Calculated properties

1. p(2×1)-O/Mo(110) (0.5 ML, threefold hollow), surface Mo atom (bonded to 2 O and 10 Mo, and to F of the adsorbate; 1.1 Å below the adsorbate-free surface's top heavy atom; one of 3 alike) beside reacted SF6 (split into F3S (on O) and 3 × F (on Mo)), adsorbate coverage of 0.89 per nm²: r²SCAN+rVV10 (remark: other products may be lower) shortest bond length Mo-O 2.01 Å, longest bond length Mo-O 2.08 Å, shortest bond length Mo-Mo 2.62 Å, longest bond length Mo-Mo 3.21 Å, bond length Mo-F (to the adsorbate) 2.15 Å
2. diamond-cubic Ge, Oᵢ defect, atoms exchanged with reservoirs of the pure elements: r²SCAN with HSE06 band edges (remark: an unsure finite-size correction; a lower state may be missing; not checked against measurements) formation energy with Fermi level in mid gap -1.28 eV, most stable charge with Fermi level in mid gap 0.00 e
3. bare (111)-oriented copper surface, O atom (in C8H8O2Ru; bonded to C; one of 2 alike) of reacted tricarbonyl(1,3-cyclohexadiene)ruthenium (split into C8H8O2Ru (on Cu) and CO (on Cu)), adsorbate coverage of 1.14 per nm²: r²SCAN ΔSCF on r²SCAN+rVV10 geometries (remark: not checked against measurements; other products may be lower) core-level O 1s binding-energy shift (relative to O bonded to C in gaseous Ru(chd)(CO)3, after adding the adsorbate-free surface's work function) -2.31 eV, initial-state part of the O 1s shift (relative to O bonded to C in gaseous Ru(chd)(CO)3, after adding the adsorbate-free surface's work function) 0.13 eV, final-state (screening) part of the O 1s shift (relative to O bonded to C in gaseous Ru(chd)(CO)3, after adding the adsorbate-free surface's work function) -2.44 eV
4. Y-for-Hf substitution at the (010)-plane 180° ferroelectric domain wall in o-phase (Pca2_1) HfO₂, with the tetragonal pattern reversed and the polar layers in register, which is locally Pbca, charge -1, defect at (0, 0, 0) of the non-polar parent's cell, one defect per 53 Å² of wall, wall moving with oxygen staying in its cation tetrahedron: r²SCAN on r²SCAN+rVV10 geometries (remark: not checked against measurements; uncorrected for its images' field, which can attract the wall) barrier for the wall to step through the defect (easier direction) 1.924 eV, barrier for the wall to step through the defect (harder direction) 1.958 eV, highest overall climb for the wall to pass the defect (easier direction) 2.244 eV, highest overall climb for the wall to pass the defect (harder direction) 2.285 eV
5. gaseous SbOCl3, name: trichlorooxoantimony: ωB97M-V//ωB97X-D3(BJ) O 2p share of the orbital emptied by vertical ionization 87 %, Cl 3p share of the orbital emptied by vertical ionization 8 %, root-mean-square radius of the orbital emptied by vertical ionization 1.3 Å
6. AlH2Cp adsorbed on Al-terminated RuAl(100): rev-vdW-DF2 zero-point energy change on adsorption 0.06 eV, net Bader charge on the adsorbate -0.43 e, work function change on adsorption (one adsorbate per 1.07 nm²) 0.09 eV, highest harmonic wavenumber of the adsorbate 3126 cm-1
7. rutile SnO₂, Vac_{Sn}–F_{O} pair, charge -2, spin 1/2, about C1 symmetry, nucleus: Sn with 6 O at 1.97 to 2.10 Å, 5.05 Å from the atom with the most spin: PBEsol on HSE06 geometries net spin on the atom (in its Voronoi cell) -0.001 electrons
8. wurtzite-type GaN with zinc substituted on 16.7% and zirconium on 16.7% of the cation sites, film orientation (0001), +2% biaxial strain, Ga₃₂Zn₈Zr₈N₄₈ simulation cell, one quasi-random structure: GGA-PBEsol (remark: the same calculation in r2SCAN+rVV10 missed its lab check) optical permittivity perpendicular to c 6.82, optical permittivity along c 6.98
9. MgZn7Se8 (space group F-43m), Zr on Mg's site, an ordered alloy, with the pure elements as reservoirs: r²SCAN with HSE06 band edges (remark: not checked against measurements) formation energy with Fermi level in mid gap 0.93 eV, most stable charge with Fermi level in mid gap 2 e
10. gas-phase dissociative ionization e⁻ + SnH2(NMe2) → SnH2 + NMe2⁺ + 2 e⁻: ωB97M-V//ωB97X-D3(BJ) (remark: not checked against measurements; a ground state's spin is unsure; the ion is taken intact, though it has a lower isomer) thermochemical threshold energy at 0 K 10.37 eV
11. clean NiAl(110) surface, surface Al atom (bonded to 6 Ni and 2 Al, and to 2 F and N of the adsorbate; 0.4 Å above the adsorbate-free surface's top heavy atom) beside reacted NF3 (split into N (on Al and Ni) and 3 × F (on Al)), adsorbate coverage of 1.08 per nm²: r²SCAN+rVV10 (remark: other products may be lower) shortest bond length Al-Ni 2.62 Å, longest bond length Al-Ni 2.84 Å, shortest bond length Al-Al 2.88 Å, longest bond length Al-Al 2.92 Å, bond length Al-F (to the adsorbate) 1.83 Å, bond length Al-N (to the adsorbate) 1.91 Å
12. MnP-type NiSi(010) with 4.4 O atoms/nm², randomly deposited and annealed, mean of 2 realizations, slab cross-section 114 Å²: r²SCAN (remark: not checked against measurements) fraction of reflected electrons that keep their in-plane wavevector 0.38, fraction of electrons reflected into another band 0.59
13. amorphous Al₂O₃ surface with an OH density of 7.2 nm⁻², WF6 adsorbed on a full inhibitor layer of bis(dimethylamino)dimethylsilane (bound by SiMe2(NMe2)2 + H* → SiC4H12N* + C2H7N; 1.8 per nm²), at a gas pressure of 10 Pa, in a 1.11 nm² simulation cell: transition-state theory on r²SCAN+rVV10 (remark: not checked against measurements; one patch of a glass that a learned potential made; the slab has a lower form; with estimated vibrations) log10 of the equilibrium fractional coverage by the intact molecule, ignoring reactions (400 °C) -9.6
14. Mg-doped zinc-blende ZnO (75% of cations replaced), fully relaxed Mg₃₆Zn₁₂O₄₈ supercell, one special quasi-random structure: LDA (remark: not checked against measurements) lattice constant a 4.510 Å
15. α-CaF₂, H_{F} defect: r²SCAN distance from the H atom to its nearest neighbour, F (charge +2) 1.13 Å, displacement of the H atom from the lattice site (charge +2) 1.46 Å, distance from the H atom to its nearest neighbour, Ca (charge -2) 2.40 Å, displacement of the H atom from the lattice site (charge -2) 2.14 Å
16. [MnCl(H₂O)₅]⁺(aq), octahedral coordination, spin sextet: B3LYP-D4/C-PCM with no outer waters O-H bond length of the most positive H 0.971 Å, zero-point energy 315.5 kJ/mol, coordination number of Mn 6
17. reaction Ru(EtCp)(dmpd)* → Ru(cyclo[C(CHCH3)CHCHCHCH])(dmpd)* + H* on Ru(0001) precovered with 7.5 NH per nm², 1.59 nm² cell, dmpd: 2,4-dimethylpentadienyl: harmonic transition-state theory on RPBE//rev-vdW-DF2 (remark: may be too fast, as any rise to the separated fragments isn't counted; the reactant is unbound in this method, so this means little) log10 of the forward rate constant in s⁻¹ (200 °C) -3.1, log10 of the forward rate constant in s⁻¹ (300 °C) -0.5, log10 of the forward rate constant in s⁻¹ (400 °C) 1.4
18. InGaZnO4 (space group P2/m), Pt on Ga's site, Ga and Zn ordered in rows, charge +2, spin 1/2, about C1 symmetry: DD-PBE0 on HSE06 geometries net spin on all the Ga atoms 0.02 electrons, net spin on all the In atoms 0.00 electrons, net spin on all the O atoms 0.52 electrons, net spin on all the Pt atoms 0.45 electrons, net spin on all the Zn atoms 0.01 electrons
19. the aqueous oxidation of the Ga-Sb bond of GaCl2(H2O)-SbH2 (a cluster model of GaSb) by H2O2, 3 further explicit waters, etchant at 1 mol/L, multistep oxidation: PBE0-D3(BJ)/SMD//B3LYP-D4 (remark: this method missed its lab check; B3LYP-D4 and ωB97M-V disagree, so the saddle may be misplaced; the metal has fewer neighbors than in many solids, so may react far more easily than its film; the metal may hold too few waters; ωB97M-V's barriers on metals are below measured ones) Gibbs energy barrier at 25 °C (largest rise from the reactants or any minimum reached first) 81.6 kJ/mol, log10 of the Eyring rate per bond in s⁻¹ (25 °C, 1 mol/L of etchant) -1.5
20. reaction step from Al(CH₃)₃* and RhF₆* to Al(CH₃)₃F* and RhF₅* on the Rh(111) facet: optB88-vdW//rev-vdW-DF2 (remark: this method puts whole depositions too far uphill; a bond is so stretched that an adsorbate may be little more than its pieces; a pose with a barely broken bond is lower) reaction energy (each species adsorbed separately) -1.46 eV
21. an isolated pair of neutral Ni and Sr atoms, lowest electronic state found, spin-unrestricted: scalar-relativistic r²SCAN net number of unpaired spins (2 Å apart) 0.00
22. quartz (SiO₂) (space group P3₂21), As_{Si}–Al_{Si} pair, charge state -1, total spin 1/2, approximate point group C1: HSE (remark: this charge is never the stable one) net spin on all the Al atoms 0.00 electrons, net spin on all the As atoms 0.41 electrons, net spin on all the O atoms 0.58 electrons, net spin on all the Si atoms 0.01 electrons
23. a-MoO₃ surface (4.1 OH nm⁻²) representing the native oxide of molybdenum, reaction Ru(tmm)(CO)3 → Ru(tmm)(CO)2* + CO (Ru(tmm)(CO)3 = tricarbonyl(trimethylenemethane)ruthenium) at a full inhibitor layer of (dimethylamino)trimethylsilane (bound by SiMe3(NMe2) + H* → SiC3H9* + C2H7N; 2.7 per nm²), less one molecule per cell,, slab cell with a surface area of 1.46 nm²: rev-vdW-DF2//r²SCAN+rVV10 (remark: not checked against measurements; one patch of a glass that a learned potential made) reaction energy (from the separated reactants to the adsorbed products) 0.48 eV, reaction energy (from the separated reactants to the separated products) 0.63 eV
24. amorphous phase of In-Ga-Zn-O with 3:1:2 cation stoichiometry, O atom (bonded to 3 In and 1 Zn; to 2 In and 2 Zn without the defect; 3.19 Å from the defect) at interstitial H (charge -1; as a hydroxyl; nearest metals Zn at 2.4 Å, Zn at 2.4 Å, In at 2.6 Å, In at 2.7 Å and In at 2.9 Å): LAK on r²SCAN geometries (remark: such values missed their lab check; a learned potential made the glass; the structure isn't a minimum in HSE06; it may ionize in a larger cell; metals trap two of the electrons, and in HSE06 such forms are almost never as stable as charge +1; includes a lasting rearrangement of the glass) quadrupole coupling C_Q of ¹⁷O 2.05 MHz
25. model 2 of SiO₂ on polar 4H-SiC surfaces, mean line of the regular Si atoms inside the 4H-SiC in a stack: PBEsol ΔSCF on HSE06 geometries (remark: one small model of the interface) core-level Si 2p binding energy (from the valence band maximum of 4H-SiC, calibrated to one measured line) 99.79 eV
26. 2H-WSe2 (space group P63/mmc), F on Se's site, in the growth that favours it most, with chemical potentials relative to the elements of -3.4 eV for F and -0.92 eV for Se: r²SCAN+rVV10 with HSE06 band edges (remark: not checked against measurements) formation energy with Fermi level at valence band top (charge +1) 1.21 eV, formation energy with Fermi level at valence band top (charge 0) 2.07 eV, formation energy with Fermi level at valence band top (charge -1) 3.42 eV, formation energy with Fermi level in mid gap 1.96 eV
27. 3C-SiC, migration of the N_{C}–Vac_{C} pair, path: the lowest for long-range travel, charge +2: HSE (remark: the pair may not be bound; not checked against measurements) migration barrier 4.43 eV
28. amorphous phase of In-Ga-Zn-O with 2:1:3 cation stoichiometry, O atom (bonded to 2 In and 1 Ga; 2.96 Å from the defect) at an O vacancy holding one H (charge +1; as H on metal; the missing O was bonded to 2 In, 1 Ga and 1 Zn; nearest metals In at 2.1 Å, In at 2.3 Å, Ga at 2.3 Å, Zn at 3.0 Å and Zn at 3.4 Å): LAK on r²SCAN geometries (remark: such values missed their lab check; a learned potential made the glass) quadrupole coupling C_Q of ¹⁷O -4.93 MHz
29. bare W(110) versus amorphous Si₃N₄ with 4.3 NH₂ and 4.3 NH per nm², initial uptake of SiH3(NSi2H6) with no inhibitor, p_precursor = 10 Pa: transition-state theory on rev-vdW-DF2//r²SCAN+rVV10 (no better than guessing on published processes) (remark: this method missed its lab check on sticking probabilities; first steps on ideal surfaces, not a film's selectivity; one patch of a glass that a learned potential made; the slab has a lower form; this approach missed its lab check on selectivity; uptake on Si3N4 may be too low; uptake on W(110) may be too high) log10 of the uptake rate on W(110) over that on Si3N4 (150 °C) 9.9, log10 of the uptake rate on W(110) over that on Si3N4 (250 °C) 9.0, log10 of the uptake rate on W(110) over that on Si3N4 (350 °C) 8.4
30. BPSG oxide with atomic ratios B/Si = 3/14 and P/Si = 2/14 (simulation cell Si₂₈B₆P₄O₇₅), reaction Si-O + HF → Si-F + H-O of one molecule with one Si-O bond, single typical site, bond length 1.61 Å, target Si coordination: 4 O, leaving O coordination: 2 Si, bond angle at O: 150°, molecule alongside but not yet reacted: r²SCAN+rVV10 (remark: the glass is a bond-switching model) distance from the attacked Si to the leaving O 1.61 Å, distance from the attacked Si to the molecule's F 3.72 Å, distance from the molecule's F to the transferred H 0.95 Å, distance from the leaving O to the transferred H 2.71 Å
31. zinc-blende InP (space group F-43m), Mn on In's site, charge -1, 5 unpaired electrons, no free-carrier scattering, 1e20 defects/cm³: PBEsol (partly with r²SCAN force constants) + T-matrix and Boltzmann transport (remark: the same calculation in r2SCAN missed its lab check on dopants that give free carriers; the defect's scattering is probably a little low; leaves out scattering by the defect's spin or reorientation; the change in the bonds probably reaches beyond the atoms calculated) lattice thermal conductivity at 200 K 41.9 W/(m K), lattice thermal conductivity at 400 K 21.8 W/(m K), lattice thermal conductivity at 600 K 14.0 W/(m K)
32. bond-breaking step that turns adsorbed CH₃OH into adsorbed CH₃O plus hydrogen adatom on Al/Ir-terminated IrAl(110): harmonic transition-state theory on RPBE//rev-vdW-DF2 log10 of the forward rate constant in s⁻¹ (200 °C) 8.9, log10 of the forward rate constant in s⁻¹ (300 °C) 9.5, log10 of the forward rate constant in s⁻¹ (400 °C) 10.0, log10 of the backward rate constant in s⁻¹ (300 °C, per site at unit coverages) 5.2, log10 of the reaction probability per collision from the gas (300 °C) -4.9